DFT results

We ran r2SCAN on rhombohedral RbNa₂SmI₆ (rubidium sodium samarium iodide) (R3, rhombohedral) and found that its one-dimensional root-mean-square displacement of sodium at 0 K is 8.1 pm, its one-dimensional root-mean-square displacement of sodium at 300 K is 20.5 pm, its one-dimensional root-mean-square displacement of rubidium at 0 K is 6.4 pm, its one-dimensional root-mean-square displacement of rubidium at 300 K is 24.9 pm, its one-dimensional root-mean-square displacement of iodine at 0 K is 5.5 pm and its one-dimensional root-mean-square displacement of iodine at 300 K is 21.6 pm.
When CaC2-type BaO₂ is calculated with r2SCAN, the one-dimensional root-mean-square displacement of oxygen at 0 K is 6.8 pm, the one-dimensional root-mean-square displacement of oxygen at 300 K is 11.2 pm, the one-dimensional root-mean-square displacement of barium at 0 K is 3.7 pm and the one-dimensional root-mean-square displacement of barium at 300 K is 9.1 pm.
We ran r2SCAN on 4H-SiC and found that its one-dimensional root-mean-square displacement of carbon at 0 K is 4.7 pm, its one-dimensional root-mean-square displacement of carbon at 300 K is 5.4 pm, its one-dimensional root-mean-square displacement of silicon at 0 K is 3.9 pm and its one-dimensional root-mean-square displacement of silicon at 300 K is 4.9 pm.
When InP (indium phosphide) is calculated with r2SCAN, the one-dimensional root-mean-square displacement of phosphorus at 0 K is 4.9 pm, the one-dimensional root-mean-square displacement of phosphorus at 300 K is 9.8 pm, the one-dimensional root-mean-square displacement of indium at 0 K is 4.1 pm and the one-dimensional root-mean-square displacement of indium at 300 K is 10.3 pm.
When monoclinic double perovskite Sr₂YNbO₆ is calculated with r2SCAN, the one-dimensional root-mean-square displacement of oxygen at 0 K is 6.0 pm, the one-dimensional root-mean-square displacement of oxygen at 300 K is 9.2 pm, the one-dimensional root-mean-square displacement of strontium at 0 K is 4.2 pm, the one-dimensional root-mean-square displacement of strontium at 300 K is 8.8 pm, the one-dimensional root-mean-square displacement of yttrium at 0 K is 3.4 pm and the one-dimensional root-mean-square displacement of yttrium at 300 K is 6.3 pm.
We ran r2SCAN on monoclinic ordered In₀.₂₅Al₀.₇₅N (Cm, monoclinic) and found that its one-dimensional root-mean-square displacement of nitrogen at 0 K is 4.9 pm, its one-dimensional root-mean-square displacement of nitrogen at 300 K is 6.3 pm, its one-dimensional root-mean-square displacement of aluminum at 0 K is 4.3 pm, its one-dimensional root-mean-square displacement of aluminum at 300 K is 5.9 pm, its one-dimensional root-mean-square displacement of indium at 0 K is 3.2 pm and its one-dimensional root-mean-square displacement of indium at 300 K is 6.2 pm.
We ran r2SCAN on orthorhombic Zn₂InPN₄ (Pmn2₁, orthorhombic) and found that its one-dimensional root-mean-square displacement of indium at 0 K is 3.3 pm and its one-dimensional root-mean-square displacement of indium at 300 K is 6.6 pm.
We ran r2SCAN on Ba2AlSbO6 (Fm-3m) and found that its one-dimensional root-mean-square displacement of barium at 0 K is 3.2 pm and its one-dimensional root-mean-square displacement of barium at 300 K is 6.3 pm.
We ran r2SCAN on orthorhombic CdZn₄Se₄S (Imm2, orthorhombic) and found that its one-dimensional root-mean-square displacement of cadmium at 0 K is 4.6 pm and its one-dimensional root-mean-square displacement of cadmium at 300 K is 12.7 pm.
When monoclinic InNbO₄ (indium niobium oxide) (P2/c, monoclinic) is calculated with r2SCAN, the one-dimensional root-mean-square displacement of oxygen at 0 K is 5.5 pm, the one-dimensional root-mean-square displacement of oxygen at 300 K is 8.0 pm, the one-dimensional root-mean-square displacement of niobium at 0 K is 3.3 pm, the one-dimensional root-mean-square displacement of niobium at 300 K is 6.5 pm, the one-dimensional root-mean-square displacement of indium at 0 K is 3.3 pm and the one-dimensional root-mean-square displacement of indium at 300 K is 6.9 pm.
When zinc-blende ZnS is calculated with r2SCAN, the one-dimensional root-mean-square displacement of sulfur at 0 K is 5.0 pm, the one-dimensional root-mean-square displacement of sulfur at 300 K is 9.5 pm, the one-dimensional root-mean-square displacement of zinc at 0 K is 4.8 pm and the one-dimensional root-mean-square displacement of zinc at 300 K is 10.8 pm.
We ran r2SCAN on hexagonal La₃CuSiSe₇ (P6₃, hexagonal) and found that its one-dimensional root-mean-square displacement of lanthanum at 0 K is 3.7 pm and its one-dimensional root-mean-square displacement of lanthanum at 300 K is 8.9 pm.